Simulation summary

compound & system & theory & remark & result \\
\hline
conversion of Ga(OH)$_2$(OGaF$_2$(H$_2$O))(H$_2$O) into GaF$_2$Cl(H$_2$O) and Ga(OH)$_3$(H$_2$O) by reaction with HCl in water & 1 M undissociated species in pure water, implicit solvent only & PBE0-D3(BJ)/SMD//B3LYP-D4 & checked against only a few measurements & Gibbs energy of reaction at 25 °C -20.6 kJ/mol \\
silicon (100)-(2×1) with a single chlorine on each dimer atom & etch step (*O)2(*SiCl)SiCl + HCl(g) → (*O)2SiCl2 + *SiHCl (HCl breaking the Si-Si dimer bond; O inserted in two of its back bonds), A = 1.18 nm² per surface cell & rev-vdW-DF2//r2SCAN+rVV10 & not checked against measurements & adsorption energy before reaction (negative if bound) -0.13 eV; reaction energy (from the separated reactants to the product) -0.64 eV \\
amorphous Al2O3 with 7.2 OH per nm² & surface Al atom (bonded to 5 O, and to O of the adsorbate; 1.9 Å below the adsorbate-free surface's top heavy atom) beside intact adsorbed benzaldehyde, coverage 0.90 per nm² & HSE06 ΔSCF on r2SCAN+rVV10 geometries & its lab check passed, but had no case like this; one small patch, and a learned potential made the glass; the surface is metastable, as it has a lower form & core-level Al 2p3/2 binding-energy shift (relative to the substrate's own line) 0.81 eV \\
melt-quenched amorphous InGaZnO$_4$ (quench rate 270 K/ps) & H atom (neighbours Zn at 1.62 Å (which has 3 O), Zn at 1.72 Å (4 O); nearest O at 2.89 and 3.06 Å) at an O vacancy holding two H (charge +2; as one H on metal and a hydroxyl; the missing O was bonded to 3 Zn; nearest metals Zn at 1.8 Å, Zn at 2.2 Å, Zn at 2.5 Å, Zn at 3.2 Å and In at 3.7 Å) & HSE06 on r2SCAN geometries & such values missed their lab check, which had only other elements; a learned potential made the glass & quadrupole coupling C_Q of ²H 0.065 MHz; field-gradient asymmetry η 0.48 \\
reaction Ru(chd)* + O* → Ru* + cyclo[CH(O)CH2CH2CHCHCH]* on Ru(10-15) & chd: 1,3-cyclohexadiene & harmonic transition-state theory on rev-vdW-DF2 & this method missed its lab check on barriers; the barrier may be too low, as DFT didn't follow the whole path; the barrier may be far too high, as the path may not begin at the reactant's lowest pose; only an estimate, as no saddle converged & log10 of the forward rate constant in s⁻¹ (200 °C, per site at unit coverages) -6.3; log10 of the forward rate constant in s⁻¹ (300 °C, per site at unit coverages) -2.8; log10 of the forward rate constant in s⁻¹ (400 °C, per site at unit coverages) -0.4; log10 of the backward rate constant in s⁻¹ (300 °C, per site at unit coverages) 10.2 \\
a-SiO$_2$ with an OH site density of 4.1 sites/nm² & reaction O-H* + SiH3Cl → O-SiH3* + HCl, slab cell with a surface area of 1.45 nm² & rev-vdW-DF2//r2SCAN+rVV10 & not checked against measurements; one patch of a glass that a learned potential made; the reference surface relaxed to a lower form; the slab has a lower form & reaction energy (from the separated reactants to the adsorbed products) -0.44 eV; reaction energy (from the separated reactants to the separated products) -0.05 eV; desorption energy of the gaseous product 0.39 eV \\
cleavage of iodine from surface-bound SiIN(CH$_3$)$_2$, with SiN(CH$_3$)$_2$ and I both staying adsorbed, on Mo$_3$Si(110) terminated by silicon & - & RPBE//rev-vdW-DF2 & not checked against measurements & reaction energy (each species adsorbed separately) 0.08 eV \\
*TaF$_5$ + *AlI$_3$ → *AlFI$_3$ + *TaF$_4$ on Al-terminated Al$_3$Ta(110) & - & rev-vdW-DF2 & this method puts whole depositions too far uphill; an adsorbate has partly split & reaction energy (each species adsorbed separately) 0.29 eV \\
amorphous SiN:H network in which H makes up 20% of the atoms (Si$_{44}$N$_{62}$H$_{26}$ cell) & reaction Si-H + H2S → Si-SH + H2 of one molecule with one Si-H bond, at one 1.47 Å bond picked as typical, with the attacked Si bonded to 1 H and 3 N, and the leaving H to 1 Si, at the transition state & r2SCAN+rVV10 & the glass is a bond-switching model; other bonds change too; leaves out any barrier to the bond's final parting & Bader charge of the attacked Si 2.98 e; Bader charge of the leaving H -0.38 e; Bader charge of the molecule's S -0.42 e; Bader charge of the transferred H 0.12 e \\
bcc Mo(211) roughened by a compact island of about half a monolayer of its own atoms & in-plane cell area 146 Å² & DFT-r2SCAN & not checked against measurements & fraction of reflected electrons that keep their in-plane wavevector 0.37; fraction of electrons reflected into another band 0.43 \\
SiCl$_2$ on the Sc/Si-terminated ScSi(010) surface (c < a < b setting) & - & detailed balance with unit sticking on rev-vdW-DF2 & this method missed its lab check on binding energies & log10 of the desorption rate constant in s⁻¹ (200 °C) -17.0; log10 of the desorption rate constant in s⁻¹ (300 °C) -11.2; log10 of the desorption rate constant in s⁻¹ (400 °C) -7.1 \\
β-Si3N4(0001) with 6.0 NH2 and 6.0 NH per nm² & band of the C-H stretch of CH3 bonded to N (the highest in wavenumber of 4 such; one mode per cell) at the reacting site after the step N-H* + Hf(NEtMe)4 → N-Hf(NEtMe)3* + HNEtMe, 1.5 nm² cell & r2SCAN+rVV10 & not checked against measurements; the product may have lower forms & infrared intensity (per cell, field normal to the surface) 2.8 km/mol \\
SiO$_2$ on (001) germanium & Si atom (bonded to 1 H at 1.48 Å, 2 O at 1.60 to 1.63 Å and 1 Ge at 2.38 Å; 1.1 Å into the amorphous SiO2 from the interface) in a stack & HSE06 ΔSCF & atoms' shifts narrowly missed their lab check; one small model of the interface; the frozen core made Si's shifts 12% too large in test molecules & core-level Si 2p binding-energy shift (relative to the mean line inside the amorphous SiO2) -1.82 eV \\
EtCp adsorbed on Rh(111) & - & rev-vdW-DF2 & this method missed its lab check & formation energy (against CH4(g) and H2(g)) 4.58 eV \\
the aqueous cleavage of the Si-Si bond of SiH2(OH)-SiH2OH (a cluster model of silicon) by OH⁻ & 3 further explicit waters, etchant at 1 mol/L, an alternative to the lowest path found, associative path & PBE0-D3(BJ)/SMD//B3LYP-D4 & this method missed its lab check & Gibbs energy barrier at 25 °C (largest rise from the reactants or any minimum reached first) 64.5 kJ/mol \\
amorphous In-Ga-Zn oxide (In:Ga:Zn = 1:4:1) & In atom (neighbours O at 2.11, 2.12 and 2.16 Å; nearest metal Ga at 3.35 Å; 1.6 Å from the defect) with the most spin in its sphere at an O vacancy (charge +1; the missing O was bonded to 1 In and 2 Ga; nearest metals In at 1.6 Å, Ga at 2.6 Å, Ga at 3.1 Å, Zn at 3.3 Å and Ga at 3.4 Å) & LAK on r2SCAN geometries & not checked against measurements; a learned potential made the glass; the isotropic part lacks core polarization; this form is never the stable one in HSE06 & isotropic ¹¹⁵In hyperfine coupling 6956 MHz; principal ¹¹⁵In hyperfine value (smallest in size) 6858 MHz; principal ¹¹⁵In hyperfine value (middle in size) 6860 MHz; principal ¹¹⁵In hyperfine value (largest in size) 7148 MHz \\
gaseous HfCl3(OSiH3) & name: trichloro(siloxo)hafnium & ωB97X-D3(BJ) & - & zero-point energy 0.905 eV \\
($\bar{1}$11) twin boundary in monoclinic HfO$_2$ & - & DFT-r2SCAN & not checked against measurements & grain boundary energy 0.937 J/m²; excess volume per area -0.03 Å \\
the gas-phase dissociative electron attachment e⁻ + C2H5Cl → CH3CHCl⁻ + H & parent molecule: chloroethane & ωB97M-V//ωB97X-D3(BJ) & not checked against measurements & thermochemical threshold energy at 0 K 3.59 eV \\
gaseous Mo(NtBu)2H⁺ & singlet, cation of: bis(tert-butylimido)hydridomolybdenum & ωB97X-D3(BJ) & - & Mo-N distance (center to ligand) 1.691 Å; Mo-H distance (center to ligand) 1.667 Å; H-Mo-N angle 92 degrees; N-Mo-N angle 109 degrees \\
Cl_O defect in a-In-Zn-O (In/Zn = 1/3) & at the oxygen position bound to zinc at 1.95, 1.98 and 2.01 Å and to indium at 2.22 Å before defect formation & DD-PBE0 & a learned potential made the glass; not checked against measurements; one site in one model & transition level below conduction band (+1/-1) -1.21 eV \\
gaseous SiClBr2I & name: dibromochloroiodosilane & CCSD(T)//ωB97X-D3(BJ) & not checked against measurements & vertical electron affinity 0.10 eV; adiabatic electron affinity 1.33 eV; anion vertical detachment energy 2.68 eV \\
amorphous carbon-doped silicon oxide (SiCOH) with a methyl/Si molar ratio of two thirds (represented by Si$_{27}$C$_{18}$O$_{45}$H$_{54}$) & reaction Si-CH3 + NH3 → Si-NH2 + CH4 of one molecule with one Si-CH3 bond, transition state for one representative 1.83 Å Si–C bond, attacked Si coordinated by 3 O and 1 C, leaving C by 3 H and 1 Si at 108°, 111° and 113° to that bond & r2SCAN+rVV10 & the glass is a bond-switching model & Bader charge of the attacked Si 3.18 e; Bader charge of the leaving C -0.57 e; Bader charge of the molecule's N -1.52 e; Bader charge of the transferred H 0.36 e \\
gas-phase ion-pair formation e⁻ + Mo(EtCp)H2 → MoH2⁺ (rearranged) + EtCp⁻ + e⁻ & - & ωB97M-V//ωB97X-D3(BJ) & not checked against measurements & thermochemical threshold energy at 0 K 8.83 eV \\